| Crystal | Space group | Functional | Result |
|---|---|---|---|
| Ce6Mg23Sb | Fm-3m, #225 | r2SCAN | imaginary dielectric function ε2 (interband only) at 0.5 eV 93; imaginary dielectric function ε2 (interband only) at 0.75 eV 73; imaginary dielectric function ε2 (interband only) at 1 eV 47; imaginary dielectric function ε2 (interband only) at 1.25 eV 35; imaginary dielectric function ε2 (interband only) at 1.5 eV 24; imaginary dielectric function ε2 (interband only) at 2 eV 18 |
| NbIr3Al2 | P4/mmm, #123 | r2SCAN | imaginary dielectric function ε2 (interband only) at 0.5 eV 17; imaginary dielectric function ε2 (interband only) at 0.75 eV 9.8; imaginary dielectric function ε2 (interband only) at 1 eV 5.2; imaginary dielectric function ε2 (interband only) at 1.25 eV 4.7; imaginary dielectric function ε2 (interband only) at 1.5 eV 8.2; imaginary dielectric function ε2 (interband only) at 2 eV 20 |
| YScAuZn | F-43m | r2SCAN | imaginary dielectric function ε2 (interband only) at 0.5 eV 58; imaginary dielectric function ε2 (interband only) at 0.75 eV 24; imaginary dielectric function ε2 (interband only) at 1 eV 12; imaginary dielectric function ε2 (interband only) at 1.25 eV 14; imaginary dielectric function ε2 (interband only) at 1.5 eV 13; imaginary dielectric function ε2 (interband only) at 2 eV 8.9 |
| Ca2GaAl2 | C2/m | r2SCAN | imaginary dielectric function ε2 (interband only) at 3 eV 13; imaginary dielectric function ε2 (interband only) at 5 eV 4.4 |
| MgZrRhPt | F-43m, #216 | r2SCAN | imaginary dielectric function ε2 (interband only) at 0.5 eV 35; imaginary dielectric function ε2 (interband only) at 0.75 eV 41; imaginary dielectric function ε2 (interband only) at 1 eV 20; imaginary dielectric function ε2 (interband only) at 1.25 eV 12; imaginary dielectric function ε2 (interband only) at 1.5 eV 9.8; imaginary dielectric function ε2 (interband only) at 2 eV 9.1 |
| LaScNi2Si4 | Amm2, #38 | r2SCAN | imaginary dielectric function ε2 (interband only) at 3 eV 14; imaginary dielectric function ε2 (interband only) at 5 eV 11 |
| ZrSiAs | P4/nmm, #129 | r2SCAN | imaginary dielectric function ε2 (interband only) at 3 eV 19; imaginary dielectric function ε2 (interband only) at 5 eV 15 |
| HfRuRhGe | I-4m2, #119 | r2SCAN | imaginary dielectric function ε2 (interband only) at 3 eV 23; imaginary dielectric function ε2 (interband only) at 5 eV 17 |
| ordered Hf0.5Zr0.5Rh2Zn | P4/mmm, #123 | r2SCAN | imaginary dielectric function ε2 (interband only) at 0.5 eV 54; imaginary dielectric function ε2 (interband only) at 0.75 eV 55; imaginary dielectric function ε2 (interband only) at 1 eV 47; imaginary dielectric function ε2 (interband only) at 1.25 eV 39; imaginary dielectric function ε2 (interband only) at 1.5 eV 32; imaginary dielectric function ε2 (interband only) at 2 eV 13 |
| CaRhGe2 | Cmcm, #63 | r2SCAN | imaginary dielectric function ε2 (interband only) at 3 eV 9.9; imaginary dielectric function ε2 (interband only) at 5 eV 8.6 |
| Ag3SiTe4 | I-42m, #121 | r2SCAN+rVV10 | imaginary dielectric function ε2 (interband only) at 3 eV 5.7; imaginary dielectric function ε2 (interband only) at 5 eV 9.1 |
| BaNi2Ir | R3m, #160 | r2SCAN | imaginary dielectric function ε2 (interband only) at 0.5 eV 64; imaginary dielectric function ε2 (interband only) at 0.75 eV 47; imaginary dielectric function ε2 (interband only) at 1 eV 41; imaginary dielectric function ε2 (interband only) at 1.25 eV 38; imaginary dielectric function ε2 (interband only) at 1.5 eV 28; imaginary dielectric function ε2 (interband only) at 2 eV 15 |
| TiIrIn | C2/m, #12 | r2SCAN | imaginary dielectric function ε2 (interband only) at 0.5 eV 62; imaginary dielectric function ε2 (interband only) at 0.75 eV 38; imaginary dielectric function ε2 (interband only) at 1 eV 25; imaginary dielectric function ε2 (interband only) at 1.25 eV 23; imaginary dielectric function ε2 (interband only) at 1.5 eV 20; imaginary dielectric function ε2 (interband only) at 2 eV 19 |
| Sr2Ag3ZnGa4 | P-4m2 | r2SCAN | imaginary dielectric function ε2 (interband only) at 0.5 eV 67; imaginary dielectric function ε2 (interband only) at 0.75 eV 35; imaginary dielectric function ε2 (interband only) at 1 eV 33; imaginary dielectric function ε2 (interband only) at 1.25 eV 22; imaginary dielectric function ε2 (interband only) at 1.5 eV 22; imaginary dielectric function ε2 (interband only) at 2 eV 12 |
| Ba2Pt3AgSi4 | P-4m2 | r2SCAN | imaginary dielectric function ε2 (interband only) at 3 eV 6.8; imaginary dielectric function ε2 (interband only) at 5 eV 6.6 |
| Y3Pd7Ga4 | C2/m | r2SCAN | imaginary dielectric function ε2 (interband only) at 3 eV 12; imaginary dielectric function ε2 (interband only) at 5 eV 5.7 |